First-principles data

| Formula | Symmetry | Case | Functional | Remark | Result |
|---|---|---|---|---|---|
| GaAl2B3As6 | Cm, monoclinic | - | DFT-PBE | - | hole mass (harmonic mean over directions) 0.227 m_e; energy of mixing from GaAl5As6 and GaB5As6 in the Cm structure 100.9 meV/atom |
| K2As2SnS6 | P-3 | - | RPBE | - | hole mass (harmonic mean over directions) 1.163 m_e |
| Zr4S5O3 | Pm | - | DFT-PBEsol | - | hole mass (harmonic mean over directions) 0.565 m_e |
| Hf2SnS3Se3 | Cm, monoclinic | sheet, 1L | PBE+D3(BJ) | - | hole mass (harmonic mean over directions) 0.233 m_e |
| PbO | Pmn21, orthorhombic | sheet, 3-layer | PBE+D3(BJ) | doubtful | hole mass (harmonic mean over directions) 2.534 m_e |
| HfGeO4 | Pc, monoclinic | - | DFT-PBE | doubtful | hole mass (harmonic mean over directions) 3.464 m_e |
| GeBi2Te4 | R-3m | sheet, 1 layer | r2SCAN+rVV10 | - | hole mass (harmonic mean over directions) 0.684 m_e |
| CsAu3S2 | P-3m1, trigonal | - | DFT-PBE | - | hole mass (harmonic mean over directions) 0.688 m_e |
| CsPbBrCl2 | Pmn21, orthorhombic | - | DFT-PBEsol | - | hole mass (harmonic mean over directions) 1.643 m_e; energy of mixing from CsPbBr3 and CsPbCl3 in the Pnma structure 1.814 meV/atom |
| ordered Mg0.25Zn0.75Ge0.5Si0.5N2 | P1, triclinic | - | PBEsol+D3 | doubtful | hole mass (harmonic mean over directions) 1.417 m_e |
| Hf2SnS6 | C2/m, monoclinic | sheet, 1L | DFT (LDA) | - | hole mass (harmonic mean over directions) 0.328 m_e |
| ScIn3O6 | R32 | - | DFT-PBEsol | doubtful | hole mass (harmonic mean over directions) 1.882 m_e |
| Sn3ZnO4 | Pmm2, orthorhombic | - | mBJ | - | hole mass (harmonic mean over directions) 0.785 m_e |
| LaLuO3 | P21/m, monoclinic | - | RPBE | doubtful | hole mass (harmonic mean over directions) 3.979 m_e |
| ZrGeO4 | P21/c, monoclinic | - | vdW-DF-cx | - | hole mass (harmonic mean over directions) 1.108 m_e |
| Ga3AlIn2N6 | P31m, trigonal | - | WC | - | hole mass (harmonic mean over directions) 0.373 m_e; energy of mixing from GaAlN2 and GaInN2 in the P3m1 structure -17.18 meV/atom |
| PbCaZrTiO6 | I-4 | - | AM05 | - | hole mass (harmonic mean over directions) 1.334 m_e |
| Zn3Pb2SiCl18 | - | sheet | DFT-r2SCAN | - | hole mass (harmonic mean over directions) 3.519 m_e |
| CdCl2 | R-3m | sheet, 1 layer | vdW-DF-cx | - | hole mass (harmonic mean over directions) 1.098 m_e |
| ordered SbOBr0.5I0.5 | P4mm, tetragonal | sheet, 1L | RPBE+D3 | - | hole mass (harmonic mean over directions) 0.410 m_e |
| ScZnAlO4 | R3m, rhombohedral | - | DFT (LDA) | doubtful | hole mass (harmonic mean over directions) 1.069 m_e |
| MgGe2O5 | P-1, triclinic | - | mBJ | doubtful | hole mass (harmonic mean over directions) 3.528 m_e |
| ordered PbSn0.5Si0.5Cl6 | C2, monoclinic | - | PBE+D3(BJ) | doubtful | hole mass (harmonic mean over directions) 3.524 m_e |
| GeSiO3 | R-3 | - | DFT (LDA) | - | hole mass (harmonic mean over directions) 0.583 m_e |